Simulation summary

decomposition of surface-bound HCO to surface-bound CO and hydrogen adatom on Ni(111); optB88-vdW//rev-vdW-DF2 (remark: not checked against measurements); Δ_rE for separately adsorbed species -1.21 eV